Crystal; Space group; Case; Method; Remark; Highest-frequency Γ mode without LO–TO splitting [1/cm]
RbKH2I4; I222; -; optB88-vdW; without LO-TO splitting; 712
YCuZn; Cmcm; -; DFT (PBEsol); without LO-TO splitting; 196
Cd4ZnS2Te3; R3m; -; PET-MAD-S 1.6 (machine-learned potential); without LO-TO splitting; 287
Pd3Si; Pm-3m; at the lattice parameters of Ni3Si; MACE-MPA-0 (machine-learned potential); without LO-TO splitting; 436
Cd3Pt6CoNi2; C2/m; -; DFT (r2SCAN); without LO-TO splitting; 226
Na3CrH6; R-3; -; DFT (r2SCAN); without LO-TO splitting; 1669
CdSbO2F; P21/m; +1% biaxial strain parallel to (100); SevenNet-l3i5+D3(BJ) (machine-learned potential); without LO-TO splitting; 631
3R-NbSe2; -; -; GFN1-xTB (tight binding); "doubtful: it relaxed to a cell whose proportions differ from the given one's by over 8%; without LO-TO splitting"; 266
MgNaAgSnS4; I-4; +1.6% uniaxial strain along [001]; DFT (r2SCAN); without LO-TO splitting; 348
CuGaSnTe4; I-4; at the lattice parameters of CuAlSnTe4; DFT (PBEsol); without LO-TO splitting; 199
CdZn4Se2Te3; R3m; -2% axial strain in the [1-100] direction; DFT (r2SCAN); without LO-TO splitting; 225
RbCaCO3F; P-6m2; -; DFT (PBEsol); without LO-TO splitting; 1464